* ScNi3B2 (P6222, No. 180): r2SCAN formation energy from the elements -0.5 eV/atom
* AlSbBr6 (Cm, No. 8): HSE06 computed band gap 3.1 eV
* orthorhombic lithium manganese(III) oxide: r2SCAN B_0 117 GPa
* CaCrO2 (P4/mmm, No. 123): r2SCAN+U highest magnetic moment on any atom 2.74 Bohr magnetons, volume magnetization μ_0M 0.00 T, energy by which FM order is favored over the best competing order -356 meV per magnetic atom
* K4Ca2As2Te (I4/mmm), start: HSE06: G0W0@HSE06 minimum direct G0W0 band gap (HSE06 starting point) 2.96 eV, E_g^dir − E_g (HSE06+G0W0) 0.20 eV
* Na2CoO3 (Cmc21): HSE06 volume per atom 14 Å³ per atom
* Li2Mn(OH)6 (P-3, No. 147): r2SCAN+rVV10 density 2.70 g/cm³, E_compound − E_competing phases 26 meV per atom, cohesive energy 4.06 eV/atom
* Na2GeTeO6 (P21/c, No. 14): HSE06 computed E_g (direct) 2.76 eV
* Hf2GeO6 (P321, No. 150): HSE06 computed E_g (direct) 5.52 eV, density 8.59 g/cm³
* Fe3(PO4)2F2 (C2): r2SCAN+U density 3.64 g/cm³, E_compound − E_competing phases 65 meV per atom
* IrSCl3 (C2, No. 5): DD-r2SCANH with spin-orbit coupling computed band gap 3.9 eV
* Fe2Ge2Se7 (C2): r2SCAN volume per atom 26 Å³ per atom